DFT results

We ran PBEsol on AgCuSe (No. 63) (+1.8% shear, axes [001] and [100]) (remark: without LO-TO splitting) and found that its highest zone-center phonon frequency is 231 cm⁻¹.